{"compound": "orthorhombic Ga2VO4", "space_group": "Imma", "method": "r2SCAN+rVV10", "ΔHf [eV atom⁻¹]": -2.2}
{"compound": "Cu8In7AlSe8S8", "space_group": "C2", "method": "r2SCANh", "ΔHf [eV atom⁻¹]": -0.7}
{"compound": "rhombohedral Pb2ZnMnO6", "space_group": "R3", "method": "DFT-HSE06", "ΔHf [eV atom⁻¹]": -1.1}
{"compound": "trigonal AlSiCN", "space_group": "P3m1", "method": "DFT-PBEsol", "ΔHf [eV atom⁻¹]": -0.8}
{"compound": "trigonal Ba3MgSi2O8", "space_group": "P-3", "method": "DFT-r2SCAN", "ΔHf [eV atom⁻¹]": -3.2}
{"compound": "tetragonal ordered Mg0.2Hg0.8Te", "space_group": "I-4", "method": "HSE06+D3", "ΔHf [eV atom⁻¹]": -0.3}
{"compound": "orthorhombic Al10Sn2O19", "space_group": "Cmc2_1", "method": "DFT-HSE06", "ΔHf [eV atom⁻¹]": -2.8}
{"compound": "trigonal Mg2In2S5", "space_group": "P-3m1", "method": "r2SCAN+rVV10", "ΔHf [eV atom⁻¹]": -1.2}
{"compound": "H-lanthanum borate", "space_group": "P2_1/m", "method": "DFT-HSE06", "ΔHf [eV atom⁻¹]": -3.2}
{"compound": "rhombohedral Ir3Te8", "method": "DFT-PBEsol", "ΔHf [eV atom⁻¹]": -0.3}
{"compound": "η-Ti3N2", "system": "non-spin-polarized", "method": "DFT-r2SCAN", "ΔHf [eV atom⁻¹]": -1.7}
{"compound": "alpha-As2Te3", "space_group": "C2/m", "method": "r2SCAN+rVV10", "ΔHf [eV atom⁻¹]": 0.0, "experiment": "formation enthalpy = -37.656 kJ/mol (298.15 K)"}